DFT results

ordered W0.25Mo0.75S2 [P-6m2]; rVV10; cell length a: 3.215 Å; c-axis length: 24.88 Å
ordered In0.6Ga0.4As0.6Sb0.4 [Cm], neutral antisite As on the In sublattice (AsIn) (next to 1 As and 3 Sb), 30-atom cell, from the pure elements; PBEsol+D3 (remark: doubtful: it includes the strain energy of another functional's geometry); formation energy: 1.11 eV
NbWO4 [P-421m], (100) surface, 7.4 Å film; DFT-PBE; density of states within about 0.2 eV of the Fermi energy: 0.148 states/eV per atom
Co3NiSi8 [Pmmm], neutral Si-site vacancy (VSi) (next to 4 Co), 24-atom cell; DFT-PBE; mean outward relaxation of the nearest neighbours around the defect: -0.093 Å; maximum host-atom displacement: 0.115 Å
V2Mo8Ge3Si3 [C2], neutral Ge-on-Si antisite (next to 2 Ge and 8 Mo), 32-atom cell; DFT (r2SCAN); density of states within about 0.4 eV of the Fermi energy: 0.576 states/eV per atom
rocksalt hafnium carbide(001) surface [Fm-3m], 6.9 Å film; DFT-PBE (remark: doubtful: it includes the strain energy of another functional's geometry); surface energy γ: 1.78 J m-2 [experiment: HfC (phase not stated): mean surface energy = 2.13 J/m² (1723 K, multiphase equilibrium)]
Ba3N [P63/mcm]; DFT-PBEsol; density of states within about 0.4 eV of the Fermi energy: 0.866 states/eV per atom
BAs (boron arsenide), substitutional Ge on the As site (GeAs) in a sheet, 1 in 16; DFT (r2SCAN) (remark: doubtful); total spin moment per cell: 0.500 Bohr magnetons; maximum local spin moment: 0.030 Bohr magnetons
PtPdCo2 [Pmmm], (110) surface, 4.4 Å film; DFT-PBE; magnetic moment per atom: 1.20 μ_B/atom
KNaH2 [P4/mmm], (110) surface, 12.8 Å film; DFT (LDA); E_vac − E_CBM: 1.49 eV
ordered In0.75Al0.25N [R3m], neutral antisite Al on the In sublattice (AlIn) (site 3 of 3), 32-atom cell; DFT-PBE; calculated gap between the highest occupied and lowest unoccupied levels: 0.107 eV; calculated widest band gap in the vicinity of the Fermi level: 0.230 eV
Ruddlesden-Popper Ba2PbO4 [I4/mmm], (001) surface, 6.7 Å film; DFT-PBE; calculated direct gap Eg,dir: 1.668 eV